At the hybrid DFT (HSE06) level, BaSnGe in Pnma, orthorhombic shows a computed bandgap of 0.8 eV.